Calculated properties

Formula & Space group & Case & Theory & Surface energy γ [J/m2] \\
\hline
Ga3AlP4 & I-42m & (110) surface & DFT (r2SCAN) & 0.95 \\
Be$_9$O$_6$N$_2$(10$\bar{1}$2) surface & P6$_3$/mmc & - & DFT-PBEsol & 1.82 \\
Cs2SnGe & I-4c2 & (001) surface & DFT (r2SCAN) & 0.25 \\
YReB$_2$(100) surface & Pnma & - & DFT (r2SCAN) & 2.60 \\
ZnGa$_2$SiAs$_4$(110) surface & I$\bar{4}$2m & - & DFT (r2SCAN) & 0.75 \\
Ac2ThSc3Bi4Sb2 & C2/m & (131) surface & DFT (r2SCAN) & 0.52 \\
Mg$_3$As$_2$I$_{12}$(001) surface & P2/m & - & DFT (r2SCAN) & 0.03 \\
HgPt2Te3 & P-3m1 & (0001) surface & r2SCAN+rVV10 & 0.39 \\
Cs2KGaOS2 & P21/c & (11-1) surface & DFT (r2SCAN) & 0.27 \\
SnSb$_2$(01$\bar{1}$1) surface & P$\bar{3}$m1 & - & r2SCAN+rVV10 & 0.45 \\
Ga$_7$AlSb$_4$As$_4$(100) surface & P2 & - & r2SCAN+rVV10 & 1.00 \\
V$_2$WC$_3$(10$\bar{1}$1) surface & P6$_3$/mmc & - & DFT (r2SCAN) & 3.13 \\